Simulation summary

Q: What does AFQMC on cohesion (against r²SCAN) give for GeSiON2 (Cm)?
A: The AFQMC correction to E_coh is 0.07 eV/atom.

Q: What does AFQMC on cohesion (against r²SCAN+rVV10) give for chalcopyrite AgGaS2 (I-42d)?
A: The AFQMC correction to E_coh is -0.09 eV/atom.

Task: estimate the AFQMC on cohesion (against r²SCAN) result for BaAuO2 (C2/m).
Answer: AFQMC correction to E_coh -0.09 eV/atom

Task: estimate the AFQMC on cohesion (against r²SCAN) result for hexagonal Na2O2 (disodium peroxide) (P-62m).
Answer: AFQMC correction to E_coh 0.00 eV/atom